At the DD-RSH-CAM level, a W interstitial defect in ordered In₀.₂₅Al₀.₇₅P (No. 215) (an ordered alloy) (remark: a lower state may be missing; this method missed its lab check on levels) shows a ZPL position for hole capture by a center of charge 0 of 1.42 eV, a relaxation energy E_rel (hole capture, initial charge 0) of 0.17 eV, an average phonon energy ⟨ħω⟩ for hole trapping at a defect of charge 0 of 42 meV, a Huang–Rhys factor S (lower bound, hole capture, q = 0) of 3.9, a classical barrier ΔEb for non-radiative hole capture in the 0 charge state of 2.36 eV and a PL peak position for radiative hole capture by the 0 charge state of 1.25 eV.

At the DD-RSH-CAM level, substitutional C on the Cd site in zincblende CdTe shows a ZPL of the conduction-band-to-defect transition (initial charge state +1) of 1.17 eV, a relaxation energy for electron capture in charge state +1 of 0.27 eV, an avg. phonon energy (e⁻ capture at q = +1) of 17 meV, a HR factor S, lower limit (e⁻ capture, charge state +1) of 15.7, a classical activation energy for non-radiative electron capture by a centre of charge +1 of 0.76 eV and a peak photon energy emitted if electron capture by the +1 charge state is radiative of 0.90 eV.

According to hybrid DFT (HSE06), substitutional Sr on the In site in ordered In₀.₁₂₅Al₀.₈₇₅N (No. 8) (an ordered alloy) (remark: not checked against measurements) has a ZPL of the conduction-band-to-defect transition (initial charge state 0) of 3.06 eV, a relaxation energy for electron capture in charge state 0 of 0.83 eV, an avg. phonon energy (e⁻ capture at q = 0) of 70 meV, a HR factor S, lower limit (e⁻ capture, charge state 0) of 11.9, a classical activation energy for non-radiative electron capture by a centre of charge 0 of 1.51 eV and a peak photon energy emitted if electron capture by the 0 charge state is radiative of 2.23 eV.

According to hybrid DFT (HSE06), Pt on Ge's site in rutile GeO2 (P42/mnm) has a ZPL of the conduction-band-to-defect transition (initial charge state +1) of 3.28 eV, a relaxation energy for electron capture in charge state +1 of 0.72 eV, an avg. phonon energy (e⁻ capture at q = +1) of 92 meV, a HR factor S, lower limit (e⁻ capture, charge state +1) of 7.9, a classical activation energy for non-radiative electron capture by a centre of charge +1 of 2.27 eV and a peak photon energy emitted if electron capture by the +1 charge state is radiative of 2.56 eV.

At the hybrid DFT (HSE06) level, Ni on Al's site in Al7BN8 (Cm) (an ordered alloy, on the 4b site with 4 N neighbours at a mean 1.90 Å) (remark: this method missed its lab check on levels) shows a ZPL of the conduction-band-to-defect transition (initial charge state 0) of 3.21 eV, a relaxation energy for electron capture in charge state 0 of 0.81 eV, an avg. phonon energy (e⁻ capture at q = 0) of 85 meV, a classical activation energy for non-radiative electron capture by a centre of charge 0 of 1.76 eV, a peak photon energy emitted if electron capture by the 0 charge state is radiative of 2.39 eV and a full width at half maximum of the emission band at 300 K for electron capture at charge 0 of 0.64 eV.

At the DD-RSH-CAM level, a Ni interstitial defect in HfSiO₄ (No. 141) (remark: a lower state may be missing; this method missed its lab check on levels) shows a ZPL position for hole capture by a center of charge +1 of 5.62 eV, a relaxation energy E_rel (hole capture, initial charge +1) of 1.59 eV, an average phonon energy ⟨ħω⟩ for hole trapping at a defect of charge +1 of 67 meV, a Huang–Rhys factor S (lower bound, hole capture, q = +1) of 23.9, a classical barrier ΔEb for non-radiative hole capture in the +1 charge state of 2.55 eV and a PL peak position for radiative hole capture by the +1 charge state of 4.03 eV.

According to hybrid DFT (HSE06), a Pd interstitial defect in cristobalite-like GeSe₂ (No. 122) (remark: a lower state may be missing; this method missed its lab check on levels) has a ZPL of the conduction-band-to-defect transition (initial charge state +1) of 1.32 eV, a relaxation energy for electron capture in charge state +1 of 0.24 eV, an avg. phonon energy (e⁻ capture at q = +1) of 16 meV, a classical activation energy for non-radiative electron capture by a centre of charge +1 of 1.21 eV, a peak photon energy emitted if electron capture by the +1 charge state is radiative of 1.08 eV and a full width at half maximum of the emission band at 300 K for electron capture at charge +1 of 0.27 eV.

At the r²SCAN with HSE06 band edges level, interstitial Cl in MgZnO2 (Pmc21) (an ordered alloy) (remark: a lower state may be missing; a charge may not be stable; the guest may have taken a host atom's site) shows a ZPL position for hole capture by a center of charge -1 of 2.34 eV, a relaxation energy E_rel (hole capture, initial charge -1) of 0.67 eV and a classical barrier ΔEb for non-radiative hole capture in the -1 charge state of 1.05 eV.

According to r²SCAN with HSE06 band edges, substitutional Bi on the Li site in ferroelectric TaLiO₃ (remark: an unsure finite-size correction) has a ZPL of the conduction-band-to-defect transition (initial charge state +4) of 3.63 eV, a relaxation energy for electron capture in charge state +4 of 1.24 eV, an avg. phonon energy (e⁻ capture at q = +4) of 69 meV, a HR factor S, lower limit (e⁻ capture, charge state +4) of 17.8, a classical activation energy for non-radiative electron capture by a centre of charge +4 of 1.15 eV and a full width at half maximum of the emission band at 300 K for electron capture at charge +4 of 0.74 eV.

At the r²SCAN with HSE06 band edges + a polaron self-interaction correction level, substitutional Cu on the Zn site in ordered Mg₀.₁₂₅Zn₀.₈₇₅Se (No. 216) (an ordered alloy, on the 4b site with 4 Se neighbours at a mean 2.47 Å) (remark: this method missed its lab check on levels) shows a ZPL of the conduction-band-to-defect transition (initial charge state 0) of 1.28 eV, a relaxation energy for electron capture in charge state 0 of 0.18 eV, an avg. phonon energy (e⁻ capture at q = 0) of 22 meV, a HR factor S, lower limit (e⁻ capture, charge state 0) of 8.0, a classical activation energy for non-radiative electron capture by a centre of charge 0 of 1.72 eV and a full width at half maximum of the emission band at 300 K for electron capture at charge 0 of 0.23 eV.

According to DD-RSH-CAM, substitutional Mn on the Al site in zincblende AlP (No. 216) (remark: this method missed its lab check on levels) has a ZPL of the conduction-band-to-defect transition (initial charge state 0) of 1.81 eV, a relaxation energy for electron capture in charge state 0 of 0.18 eV, an avg. phonon energy (e⁻ capture at q = 0) of 45 meV, a HR factor S, lower limit (e⁻ capture, charge state 0) of 4.0, a classical activation energy for non-radiative electron capture by a centre of charge 0 of 3.67 eV and a peak photon energy emitted if electron capture by the 0 charge state is radiative of 1.63 eV.

At the r²SCAN with HSE06 band edges level, an Au interstitial defect in bixbyite Sc₂O₃ (remark: a lower state may be missing) shows a ZPL position for hole capture by a center of charge -1 of 3.40 eV, a relaxation energy E_rel (hole capture, initial charge -1) of 1.46 eV and a photoluminescence linewidth at 300 K for recombination of a valence-band hole with the defect in charge state -1 of 0.71 eV.

At the hybrid DFT (HSE06) level, vanadium (V, which isn't a vacancy) on Nb's site in B-Nb2O5 (C2/c) (remark: this method missed its lab check on levels) shows a ZPL position for hole capture by a center of charge -1 of 2.38 eV, a relaxation energy E_rel (hole capture, initial charge -1) of 1.12 eV, an average phonon energy ⟨ħω⟩ for hole trapping at a defect of charge -1 of 82 meV, a Huang–Rhys factor S (lower bound, hole capture, q = -1) of 13.6, a classical barrier ΔEb for non-radiative hole capture in the -1 charge state of 0.36 eV and a PL peak position for radiative hole capture by the -1 charge state of 1.27 eV.

According to DD-RSH-CAM, substitutional Ag on the Al site in ordered In₀.₇₅Al₀.₂₅As (No. 215) (an ordered alloy) has a ZPL of the conduction-band-to-defect transition (initial charge state -1) of 0.63 eV, a relaxation energy for electron capture in charge state -1 of 0.14 eV, an avg. phonon energy (e⁻ capture at q = -1) of 17 meV, a HR factor S, lower limit (e⁻ capture, charge state -1) of 8.1, a classical activation energy for non-radiative electron capture by a centre of charge -1 of 0.42 eV and a peak photon energy emitted if electron capture by the -1 charge state is radiative of 0.49 eV.